We ran DFT (r2SCAN) on ZrNiAu [I4mm] and found that its absolute value of eQV_zz/h at the nickel nucleus is 12.3 MHz and its highest zero-field quadrupole resonance frequency of the Ni nuclei is 6.14 MHz.